compound; symmetry; case; functional; WF [eV]
CoCaSi2; Pbcm; (010) facet, no spin; r2SCAN; 3.35
V3Hf2N5; C2/m; (100) facet; r2SCAN; 3.32
Ta4TiN3; R-3m; (01-15) facet; r2SCAN; 3.93
Sn2AuPtLa; P21/m; (011) facet; r2SCAN; 3.39
Pt7Ni2; I4/mmm; (103) facet; r2SCAN; 5.16
PtRu2; R-3m; (0001) facet; r2SCAN; 5.31
Cu3MnAs2; P4/nmm; (001) facet; r2SCAN; 4.77
AlRu6Ti3Si2; C2/m; (33-1) facet; r2SCAN; 4.44
ReW4B2P; I4/mcm; (111) facet; r2SCAN; 4.57
GaTa3Si5; C2; (201) facet; r2SCAN; 4.37
Pd3Hf; P63/mmc; (10-13) facet; r2SCAN; 4.39
TiTe3; P21/m; (101) facet; vdW-DF-cx; 4.79
Tl2Cd4Hf6N3; C2/m; (001) facet; r2SCAN; 4.28
SrScHf2N4; R-3m; (01-18) surface; PBEsol; 2.03
MoGeSi; P4/nmm; (001) surface; r2SCAN; 4.57
Fe3Si; Pm-3m; (111) facet; r2SCAN; 4.77
Bi3Ba5; P63/mcm; (0001) facet; r2SCAN+rVV10; 1.66
OsNiW2B2; Pmn21; (120) facet, no spin; r2SCAN; 4.98
In5CuRh4; P4/m; (121) facet; r2SCAN+rVV10; 4.69
FeGa; Pnma; (210) surface; r2SCAN; 4.42
LaNiRu; Imma; (001) surface; r2SCAN; 3.02
Hf3TaRu4; Im-3m; (100) surface; r2SCAN; 3.55
Zr2N2Te; P63/mmc; (0001) facet; r2SCAN+rVV10; 5.23
Zr4BN; Imma; (110) facet; r2SCAN; 3.60
Bi6Rh6NiMg4; Im-3m; (211) facet, no spin; r2SCAN+rVV10; 4.06
Rh4FeMn2Sb; Pmmn; (001) facet; r2SCAN; 4.44
Sc5Ta2N8; C2/m; (221) surface; r2SCAN; 2.77
GaCoMn2; Imm2; (010) facet; r2SCAN; 4.56
La2Tm3Ru2; P-1; (101) surface; r2SCAN; 2.76
Re6Hf2Y; Cmcm; (010) facet; r2SCAN; 3.07
MnVP; P4/nmm; (111) facet; r2SCAN+rVV10; 4.62
Al3C; R-3m; (10-14) facet; r2SCAN+rVV10; 4.03